1. Cr4AuGeC2 (P-6m2), antimony on the chromium site (site 2 of 2), 1 out of 16: PBEsol (remark: doubtful) DOS near EF (about ±0.4 eV) 0.903 states/eV per atom, spin polarization around the Fermi energy 7.50 %, total spin magnetic moment of the cell 3.755 μB, maximum site-projected spin moment 0.838 μB
2. Mo4MgAl19 (P1), intermediate defect pair: r2SCAN DOS near EF (about ±0.4 eV) 0.211 states/eV per atom
3. Hf4S4SeTe3 (P3m1): mBEEF DOS near EF (about ±0.4 eV) 0.235 states/eV per atom
4. V5Sb4 (I4/m), niobium on the vanadium site (12-fold site), 1 out of 15: PBEsol DOS near EF (about ±0.4 eV) 0.699 states/eV per atom
5. CrB-type scandium monosilicide (Cmcm): HSE06 DOS near EF (about ±0.4 eV) 0.397 states/eV per atom
6. BaAu8Cu4 (C2/m), Ag substituting for Au (14-fold site), 1 in 16: N12 DOS near EF (about ±0.4 eV) 0.252 states/eV per atom
7. TaW3Mo2N6 (P3m1): GAM DOS near EF (about ±0.4 eV) 0.677 states/eV per atom
8. Hf6VAs2 (P31m), zirconium on the hafnium site (12-fold site), 1 out of 18: PBEsol DOS near EF (about ±0.4 eV) 0.745 states/eV per atom
9. Sc2Cu3Ga (R-3m): optB88-vdW DOS near EF (about ±0.4 eV) 0.866 states/eV per atom
10. PtCu6Zn (P4/mmm), neutral zinc monovacancy, supercell of 32 atoms: r2SCAN+SOC DOS near EF (about ±0.4 eV) 0.300 states/eV per atom
11. VMoIr6 (P-6m2), neutral Ir vacancy (site 1 of 2), 24-atom cell: r2SCAN+SOC DOS near EF (about ±0.4 eV) 0.550 states/eV per atom
12. K2NaZnF6 (I4/m), rubidium on the potassium site, 1 out of 6: PBEsol DOS near EF (about ±0.4 eV) 0.604 states/eV per atom